First-principles data

[r²SCAN+rVV10] bare Cu(111) slab, surface Cu atom (bonded to 9 Cu, and to Cl of the adsorbate; level with the adsorbate-free surface's top heavy atom; one of 6 alike) beside reacted SOCl2 (split into OS (on Cu) and 2 × Cl (on Cu)), adsorbate coverage of 1.14 per nm² (remark: other products may be lower): Cu-Cu bond length (min) = 2.47 Å, upper end of the Cu–Cu bond-length range = 2.57 Å, bond length between surface Cu and adsorbate Cl = 2.33 Å